DFT results

Calculations on an O vacancy holding one H in amorphous In-Ti oxide (In:Ti = 5:1) (charge -1, with H bonded to In at 1.83 Å, In at 2.00 Å, and 2.54 Å from the nearest O) with r²SCAN (remark: a learned potential made the glass; this method's wavenumbers just missed their lab check) yield a top harmonic frequency among the H vibrations of 1473 cm⁻¹ and a net charge on H by Bader partitioning of -0.43 e.